DFT results

We ran DFT (PBEsol) on nickel [Fm-3m] (fully relaxed (111)[1-10] shear deformation) and found that its true shear stress τ at γ = 15.8% is 7.02 GPa and its true shear stress τ at γ = 17.5% is 6.55 GPa.
When AlCl3 adsorbed on Al-terminated γ-TiAl(110) precovered with 17.5 Al per nm² (supercell area of 1.37 nm²) is calculated with rev-vdW-DF2, the change in work function due to adsorption is 0.51 eV and the highest unscaled harmonic adsorbate frequency ω_max is 509 1/cm.
When (Zn, La) co-substituted perovskite BaTiO3 (1 Zn on Ti sites and 2 La on Ba sites per 8 formula units) (stress-free monoclinic Cm phase, most stable ordering found, pseudocubic frame with a ≤ b ≤ c) is calculated with PBEsol on r2SCAN+rVV10 geometries (remark: not checked against measurements), the mean Z*aa(Ti) is 6.48 e, the mean Born effective charge Z*bb of Ti is 6.05 e, the mean cc component of the Born effective charge tensor of Ti is 6.05 e, the mean Z*aa(Zn) is 2.85 e, the mean Born effective charge Z*bb of Zn is 2.90 e and the mean cc component of the Born effective charge tensor of Zn is 2.90 e.
We ran r2SCAN with HSE06 band edges + a polaron self-interaction correction on Ca on Zr's site in HfZrO4 [Cmmm] (remark: the host's gap may be too narrow; the carriers probably lie mostly on the host's atoms) and found that its (−2/−1) thermodynamic transition level above the valence band edge is 0.82 eV and its (−2/−1) thermodynamic transition level below the conduction band edge is 4.48 eV.
We ran HSE06 hybrid DFT on a defect pair of substitutional In on the Hf site and substitutional S on the O site in baddeleyite-type hafnium dioxide (charge 0, spin 1/2, on the O site with 3 Hf at a mean 2.08 Å, about C1 symmetry, nucleus: Hf with 6 O at 2.07 to 2.19 Å and 1 S at 2.46 Å, 2.46 Å from the atom with the most spin) (remark: this charge is never the stable one; the isotropic part lacks core polarization) and found that its isotropic component of the ¹⁷⁷Hf hyperfine tensor is -12.5 MHz and its ¹⁷⁷Hf anisotropic hyperfine parameter b (A∥ = a + 2b) is -0.60 MHz.
We ran rev-vdW-DF2 on HCO* → CO* + H* on Hf/N-terminated HfN(100) (remark: not checked against measurements) and found that its reaction energy E_rxn, non-interacting separate adsorbates is 0.32 eV.
We ran r2SCAN meta-GGA on substitutional nitrogen (N_O) with additional hydrogen near the a-Al2O3/a-InGaZnO4 heterointerface (in the amorphous InGaZnO4, 2.5 Å away from interface 1) (remark: one site in one model; includes a wider rearrangement of the stack; the passivant doesn't stay bonded at the defect; an unsure charge correction; not checked against measurements) and found that its reaction energy of passivation with H2 as the atomic reservoir, EF at midgap of amorphous InGaZnO4 (negative if exothermic) is -1.42 eV.
We ran PBEsol on HSE06 geometries on a defect pair of substitutional B on the Ga site and a Ga-on-As antisite defect in gallium(III) arsenide (charge -1, spin 1/2, about Cs symmetry, nucleus: Ga with 1 Ga at 2.43 Å and 3 As at 2.48 to 2.50 Å, 2.43 Å from the atom with the most spin) (remark: rough, as it's sensitive to the k-mesh; the isotropic part lacks core polarization) and found that its isotropic hf interaction constant a of ⁶⁹Ga is -43.0 MHz and its dipolar hyperfine coupling T(⁶⁹Ga) (A∥ = A_iso + 2T) is 0.31 MHz.
When Zr at a substitutional site in cubic diamond (carbon) (charge +1, spin 1/2, about Cs symmetry, nucleus: C with 4 C at 1.51 to 1.55 Å, 2.19 Å from the atom with the most spin, mean of 2 alike) is calculated with DD-PBE0 on HSE06 geometries, the isotropic ¹³C hyperfine coupling constant is 5.75 MHz, the ¹³C anisotropic hyperfine parameter b (A∥ = a + 2b) is 2.11 MHz and the ∫(ρ↑ − ρ↓) dV over the atom's Voronoi cell is 0.013 electrons.
When the dissociation of adsorbed IrCl(CO)3 into adsorbed IrCl(CO)2 and CO on the Al/Ir-terminated IrAl(110) surface bearing 5.9 Cl atoms per nm² (supercell area of 1.02 nm²) is calculated with harmonic transition-state theory on RPBE//rev-vdW-DF2 (remark: the surface itself rearranges; the layer rearranges into a higher form than its reference, and a lower one may exist; may be too fast, as any rise to the separated fragments isn't counted; further bonds break past the saddle), the log10 γ (reaction probability per gas-phase collision with the surface, no blocking by the layer, 300 °C) is -11.6.
When substitutional Sc on the La site in A-type lanthanum(III) oxide (charge -1, spin 1/2, about Cs symmetry, nucleus: La with 7 O at 2.32 to 2.75 Å, 3.98 Å from the atom with the most spin, mean of 2 alike) is calculated with PBEsol on HSE06 geometries (remark: the cell is far too small for this state), the ∫(ρ↑ − ρ↓) dV over the atom's Voronoi cell is 0.008 electrons.
When diffusion of the pair of substitutional Mo and a vacancy on Al sites along the (112)[1-10] symmetric tilt grain boundary in θ-CuAl2 is calculated with RPBE (remark: not checked against measurements; the defect's lowest form includes an antisite, and might come apart; a path might leave an antisite behind; a lower path may exist), the ΔEm ([1-10]) is 1.73 eV, the ΔEm ([11-1]) is 1.73 eV, the excess migration barrier over bulk for the easiest direction is 0.52 eV and the migration barrier in the easiest direction minus the bulk's, plus the segregation energy is -0.56 eV.
When the gas-phase protolysis Ta(CH3O)3(NH2)2 + NH3 → Ta(CH3O)2(NH2)3 + CH3OH is calculated with PW6B95-D3(BJ)//ωB97X-D3(BJ) (remark: the same calculation in ωB97M-V missed its lab check on activation energies; the saddle lies below the separated products), the enthalpy barrier at 298 K with respect to the free reactants on the singlet potential energy surface is 39.9 kJ/mol.
When Co on Al's site in Al8SbAs7 [F-43m] (an ordered alloy, on the 16e site with 3 As + 1 Sb neighbours at a mean 2.49 Å) is calculated with r2SCAN with HSE06 band edges (remark: this method missed its lab check on levels), the zero-phonon transition energy for electron capture by the q = 0 defect is 0.89 eV, the relaxation energy for electron capture in charge state 0 is 0.15 eV, the ⟨ħω⟩ (e⁻ capture, initial q = 0) is 37 meV, the lower bound on the Huang–Rhys factor S for electron capture in charge state 0 is 4.1, the classical ΔEb for nonradiative electron capture at charge 0 is 0.91 eV and the spectral width of the emission at room temperature (e⁻ capture, initial q = 0) is 0.22 eV.
When H interstitial in a stack of amorphous SiO2 between two TaN(001) electrodes with 4.0 more O per nm² (in the electrode, 3.2 Å from interface 1, 8.0×10¹³ cm⁻²) is calculated with DFT (PBEsol) (remark: one site in one model; only its sign was checked against measurements), the ΔΦB,n (> 0 when the effective work function increases) is -0.06 eV.
When aluminum substituting for tin in a free-standing black-phosphorus-like puckered SnS monolayer is calculated with rev-vdW-DF2 (remark: such values missed their lab check), the (0/+1) thermodynamic transition level above the valence band edge is 1.16 eV, the (0/+1) thermodynamic transition level below the conduction band edge is 0.34 eV, the vacuum-aligned ε(+1/0) is -3.63 eV, the (−1/0) thermodynamic transition level above the valence band edge is 1.25 eV, the (−1/0) thermodynamic transition level below the conduction band edge is 0.25 eV and the vacuum-aligned ε(0/-1) is -3.54 eV.